Calculated properties

amorphous oxide with a metal composition of In:Ga:Zn = 1:2:1, Zn atom (bonded to 4 O; 3.85 Å from the defect) at an O vacancy holding two H (charge +2; as one H on metal and a hydroxyl; the missing O was bonded to 2 In, 1 Ga and 1 Zn; nearest metals Zn at 2.0 Å, In at 2.2 Å, In at 2.3 Å, Ga at 2.5 Å and In at 3.4 Å) by r²SCAN (remark: such values missed their lab check; a learned potential made the glass) → quadrupole coupling C_Q of ⁶⁷Zn 14.7 MHz, field-gradient asymmetry η 0.85
β-Si3N4(0001) covered with NH2 (6.0 nm⁻²) and NH (6.0 nm⁻²), band of the scissor of NH2 bonded to Si (one mode per cell) at the reacting site before the step N-H* + B2H6 → N-B2H5* + H2, lateral cell size 1.5 nm² by r2SCAN+rVV10 (remark: not checked against measurements) → infrared intensity (per cell, field normal to the surface) 30 km/mol